First-principles data

| crystal | system | method | remark | in-plane infrared intensity Ix + Iy per cell [km/mol] |
|---|---|---|---|---|
| (101) surface of α-cristobalite SiO₂ with 4.9 Q³ silanols/nm² | band of the bend of OH bonded to Si (mixed with the Si-O stretch of OH bonded to Si; motion of the slab's own bonds; the lower in wavenumber of 2 such; 3 modes per cell) at the reacting site after the step Zn-O-H* + HfCl4 → Zn-O-HfCl3* + HCl (earlier: ZnMe2 binds at O-H and loses Me as CH4, then H2O replaces the grafted group's Me with OH, releasing CH4), A_cell = 1.6 nm² | GGA-PBEsol | not checked against measurements; the product may have lower forms; rough, from few k-points | 210 |